Computed values

SrZnO2 (space group Pnma) | r2SCAN | mass per unit volume 5.59 g/cm3 | energy above the convex hull of competing phases -13 meV/atom | cohesive energy 4.56 eV atom⁻¹
Zr2BSe (space group R-3m), (10-14) surface | r2SCAN | surface formation energy 1.2 J m⁻²
Ag4MgCdGe2Te8 (space group P-4), temperature: 900, bands: hse06, carriers: holes, doping: 19 | r2SCAN's bands fitted to HSE06's (with spin-orbit coupling) | Eg used (HSE06+SOC) 0.74 eV
PdPtTe2 (space group P-3m1), spin-orbit: if heavy | Eliashberg theory (on r2SCAN's linear response, with PBEsol's spin-orbit correction) | r2SCAN superconducting coherence length in the clean limit, including any spin-orbit correction 149 nm | r2SCAN pairing gap variation over the Fermi surface, with spin-orbit correction if any 34 % | λep⟨(ħω)²⟩ in r²SCAN, including any correction for spin–orbit coupling 76 meV²